DFT results

crystal & symmetry & case & functional & remark & result \\
\hline
C-type yttrium sesquioxide & - & Sb$_\text{Y}$ center, Y site with 6 O ligands, mean bond length 2.28 Å, net spin moment 0 μB when the charge is 0 and 1 μB when it is -1, metastable geometry at charge -1 & DD-r2SCAN & one charge is never the lowest (negative U); from an extrapolated curve; such values missed their lab check & relaxation energy (charge -1, from the geometry of charge 0) 2.09 eV; Huang Rhys factor (charge -1, from the geometry of charge 0) 91 \\
β-gallium sesquioxide & No. 12 & (V$_\text{Ga}$–S$_\text{O}$) defect complex, Ga site: 4-fold O coordination, mean distance 1.84 Å, O site: 3-fold Ga coordination, mean distance 1.87 Å, net moment 1 μB (q = +2) and 0 μB (q = +1), metastable geometry for q = +1 & DD-r2SCAN & it has rearranged away from the named sites; one charge is never the lowest (negative U); the same atoms are lower as another defect; such values missed their lab check & relaxation energy (charge +2, from the geometry of charge +1) 1.72 eV; Huang Rhys factor (charge +2, from the geometry of charge +1) 63; effective phonon energy (charge +2, along the +2/+1 configuration coordinate) 24 meV; relaxation energy (charge +1, from the geometry of charge +2) 1.55 eV; Huang Rhys factor (charge +1, from the geometry of charge +2) 49; effective phonon energy (charge +1, along the +2/+1 configuration coordinate) 28 meV \\
hexagonal La2O3 & P-3m1 & Si on La's site, net spin 1 μB at charge 0 and 0 μB at charge -1, in a metastable form at charge -1 & HISS & one charge is never the lowest (negative U); depends on the cell's size; such values missed their lab check & relaxation energy (charge 0, from the geometry of charge -1) 0.78 eV; Huang Rhys factor (charge 0, from the geometry of charge -1) 23; effective phonon energy (charge 0, along the 0/-1 configuration coordinate) 26 meV; effective phonon energy (charge -1, along the 0/-1 configuration coordinate) 25 meV \\
ordered Hf$_{0.5}$Zr$_{0.5}$O$_{2}$ & No. 7 & Ti$_\text{Hf}$ center, total spin moment of 1 μB in the -1 charge state and 2 μB in the -2 charge state & HISS & such values missed their lab check & relaxation energy (charge -1, from the geometry of charge -2) 1.08 eV; Huang Rhys factor (charge -1, from the geometry of charge -2) 17; effective phonon energy (charge -1, along the -1/-2 configuration coordinate) 57 meV; relaxation energy (charge -2, from the geometry of charge -1) 1.03 eV; Huang Rhys factor (charge -2, from the geometry of charge -1) 18; effective phonon energy (charge -2, along the -1/-2 configuration coordinate) 53 meV \\